Calculated properties

Crystal; Symmetry; Method; Result
Ga3ZnIr4La2; P-4m2; r2SCAN; "reflectance dip wavelength 600 nm; dip reflectance 53 %"
TiBa2PoO6; Fm-3m; r2SCAN shifted to the HSE06 gap; "direct absorption onset at α = 10 μm⁻¹ 4.50 eV; absorption coefficient at 589 nm from direct transitions 0.00 per μm; ideal solar conversion efficiency of a 0.5 micron thick PV cell without phonon-assisted absorption 1.4 %"